GaAs, Cu-O pair (Cu_Ga–O_As), charge -1, atom: Cu with 3 As at 2.30 Å, part of the defect by HSE06 ΔSCF on r2SCAN geometries (remark: such values missed their lab check, which had only other elements; one k-point can split like atoms by about 0.3 eV) => Cu 2p BE shift referenced to the copper-on-gallium defect with charge -2 0.45 eV